Calculated properties

ordered In0.375Ga0.625Se0.625S0.375 (space group #156) was studied in rVV10, where its energy of formation equals -0.57 eV/atom.